DFT results

the aqueous conversion of [In(NH3)2(H2O)4]³⁺ (octahedral, singlet) to [In(NH3)2(H2O)5]³⁺ (pentagonal bipyramidal, singlet) (balanced by liquid water) was studied in r2SCAN-D4/SMD//B3LYP-D4 with no outer waters (remark: not checked against measurements), where its standard free energy change ΔG° at 25 °C equals 7.7 kJ mol⁻¹.
the aqueous conversion of [In(C2H4NO2)(H2O)4]²⁺ (octahedral, singlet, ligand bound by 1 amine N and 1 carboxyl O) to [In(C2H5NO2)(OH)(H2O)4]²⁺ (octahedral, singlet, ligand bound by 1 carboxyl O, protonated at amine N) (balanced by liquid water; ligand, in any protonation state: glycinate) was studied in PBE0-D3(BJ)/SMD//B3LYP-D4 with no outer waters (remark: not checked against measurements), where its standard free energy change ΔG° at 25 °C equals 15.7 kJ mol⁻¹.
the aqueous conversion of C5H2F6O2 (singlet, closed by a hydrogen bond from an acidic OH to another of its oxygens, protonated at carbonyl O) to C5H2F6O2 (singlet, protonated at C) (ligand, in any protonation state: hexafluoroacetylacetonate) was studied in LC-ωPBE-D3(BJ)/SMD//B3LYP-D4 with no outer waters (remark: not checked against measurements), where its standard free energy change ΔG° at 25 °C equals 0.3 kJ mol⁻¹.
Within ωB97M-V/SMD//B3LYP-D4 with 12 explicit outer waters and a learned potential's vibrations, the aqueous conversion of [TiO(C4H2O4)(H2O)3] (octahedral, singlet, ligand bound by 2 carboxyl O) to [TiO(C4H3O4)(OH)(H2O)3] (octahedral, singlet, ligand bound by 1 carboxyl O, protonated at carboxyl O) (balanced by liquid water; ligand, in any protonation state: maleate) (remark: not checked against measurements; unsure by about 10 kJ/mol) is found to have a standard free energy change ΔG° at 25 °C of 7.0 kJ mol⁻¹.
Within r2SCAN-D4/SMD//B3LYP-D4 with no outer waters, the aqueous conversion of [LaF3(OH)(H2O)3]⁻ (distorted capped trigonal prismatic, singlet) to [LaF3(OH)]⁻ (tetrahedral, singlet) (mass-balanced with liquid-phase water) (remark: not checked against measurements) is found to have a standard free energy change ΔG° at 25 °C of -7.3 kJ mol⁻¹.
the aqueous conversion of [Bi(C4H4O6)(H2O)5]⁺ (pentagonal bipyramidal, singlet, ligand bound by 1 alcohol O and 1 carboxyl O, protonated at alcohol O and carboxyl O) to [Bi(C4H4O6)(H2O)6]⁺ (dodecahedral, singlet, ligand bound by 1 alcohol O and 1 carboxyl O, protonated at alcohol O and carboxyl O) (balanced by liquid water; ligand, in any protonation state: L-tartrate) was studied in ωB97M-V/SMD//B3LYP-D4 with 12 explicit outer waters and a learned potential's vibrations (remark: not checked against measurements; unsure by about 10 kJ/mol), where its standard free energy change ΔG° at 25 °C equals 5.0 kJ mol⁻¹.
Within LC-ωPBE-D3(BJ)/SMD//B3LYP-D4 with no outer waters, the aqueous conversion of [Cd(SO4)(H2O)5] (octahedral, singlet, ligand bound by 1 sulfuryl O) to [Cd(SO4)(H2O)4] (trigonal bipyramidal, singlet, ligand bound by 1 sulfuryl O) (balanced by liquid water; ligand, in any protonation state: sulfate) (remark: not checked against measurements) is found to have a standard free energy change ΔG° at 25 °C of 10.1 kJ mol⁻¹.
Within r2SCAN-D4/SMD//B3LYP-D4 with no outer waters, the aqueous conversion of [Cu(C2O4)(H2O)]⁻ (distorted T-shaped, singlet, ligand bound by 2 carboxyl O) to [Cu(C2O4)(H2O)2]⁻ (T-shaped, singlet, ligand bound by 1 carboxyl O) (balanced by liquid water; ligand, in any protonation state: oxalate) (remark: not checked against measurements) is found to have a standard free energy change ΔG° at 25 °C of 17.6 kJ mol⁻¹.